First-principles data

At the r2SCAN-L level, neutral Mo_i in VMo2CrO6 (R3) (calculated in a cell of 40 atoms) (remark: doubtful: the moment doesn't fit the electron count, so bands are partly filled on this k-mesh) shows a net spin moment of the cell of 3.475 μB and a largest spin moment on one atom of 1.893 μB. At the LDA level, Pt_Cu in AgCuHgGeS4 (I-4) (1 in every 4 substituted) (remark: doubtful) shows a net spin moment of the cell of 0.005 μB and a largest spin moment on one atom of 0.002 μB.